{"compound": "gaseous i-C3F7OCH3", "system": "name: heptafluoroisopropyl methyl ether", "method": "B2GP-PLYP-D3(BJ)//ωB97X-D3(BJ)", "vertical ionization energy [eV]": 11.97, "adiabatic ionization energy [eV]": 11.02}
{"compound": "gaseous FeCl(CO)4", "system": "name: tetracarbonylchloroiron", "method": "r2SCAN-D4//ωB97X-D3(BJ)", "remark": "not checked against measurements", "vertical ionization energy [eV]": 8.49}
{"compound": "gaseous Ta(NtBu)Br2", "system": "name: dibromo(tert-butylimido)tantalum", "method": "ωB97M-V//ωB97X-D3(BJ)", "remark": "not checked against measurements", "vertical ionization energy [eV]": 8.01, "adiabatic ionization energy [eV]": 7.63, "vertical electron affinity [eV]": 1.48}
{"compound": "gaseous ScH3", "system": "name: scandium trihydride", "method": "CCSD(T)//ωB97X-D3(BJ)", "remark": "not checked against measurements", "vertical ionization energy [eV]": 10.13, "adiabatic ionization energy (the cation is rearranged) [eV]": 7.48, "vertical electron affinity [eV]": 0.56, "adiabatic electron affinity [eV]": 0.80, "anion vertical detachment energy [eV]": 0.98}
{"compound": "gaseous WO2(OEt)2", "system": "name: diethoxodioxotungsten", "method": "B2GP-PLYP-D3(BJ)//ωB97X-D3(BJ)", "remark": "not checked against measurements; spin-contaminated", "vertical ionization energy [eV]": 10.72}
{"compound": "gaseous SiFCl2Br", "system": "name: bromodichlorofluorosilane", "method": "PBE0-D3(BJ)//ωB97X-D3(BJ)", "vertical ionization energy [eV]": 11.17, "adiabatic ionization energy [eV]": 10.88}
{"compound": "gaseous Mo(CO)(N2)", "system": "name: carbonyl(dinitrogen)molybdenum", "method": "B2GP-PLYP-D3(BJ)//ωB97X-D3(BJ)", "remark": "a ground state's spin is unsure", "vertical ionization energy [eV]": 6.48}
{"compound": "gaseous MnBr(CO)", "system": "name: bromo(carbonyl)manganese", "method": "r2SCAN-D4//ωB97X-D3(BJ)", "remark": "not checked against measurements", "vertical ionization energy [eV]": 7.75, "adiabatic ionization energy [eV]": 7.43, "vertical electron affinity [eV]": 1.19}
{"compound": "gaseous Ru(CO)4(NCMe)", "system": "name: (acetonitrile)tetracarbonylruthenium", "method": "ωB97M-V//ωB97X-D3(BJ)", "remark": "not checked against measurements", "vertical ionization energy [eV]": 7.44, "adiabatic ionization energy [eV]": 6.41, "adiabatic electron affinity (the anion is in loosely held pieces) [eV]": 1.31, "anion vertical detachment energy (the anion is in loosely held pieces) [eV]": 3.12}
{"compound": "gaseous SiCl2(NMe3)", "system": "name: dichloro(trimethylamine)silicon", "method": "r2SCAN-D4//ωB97X-D3(BJ)", "remark": "not checked against measurements", "vertical ionization energy [eV]": 7.87, "adiabatic ionization energy [eV]": 7.07, "adiabatic electron affinity (the anion is in loosely held pieces) [eV]": 0.26, "anion vertical detachment energy (the anion is in loosely held pieces) [eV]": 2.98}
{"compound": "gaseous AlMe(vinyl)", "system": "name: methyl(vinyl)aluminium", "method": "PBE0-D3(BJ)//ωB97X-D3(BJ)", "remark": "not checked against measurements", "vertical ionization energy [eV]": 7.11, "adiabatic ionization energy [eV]": 6.25, "vertical electron affinity [eV]": 0.51, "adiabatic electron affinity [eV]": 0.90, "anion vertical detachment energy [eV]": 1.16}
{"compound": "gaseous PHF2", "system": "name: difluorophosphine", "method": "r2SCAN-D4//ωB97X-D3(BJ)", "remark": "this method's mean absolute error is over its lab check's limit", "vertical ionization energy [eV]": 10.63}